Calculated properties

Crystal; Symmetry; Functional; ρ [g/cc]; Energy relative to competing phases [meV per atom]; E_coh [eV atom⁻¹]; D(EF) [per eV per atom]
Th4C3; Pm-3m; r2SCAN meta-GGA; 10.64; 66; 6.97; 0.64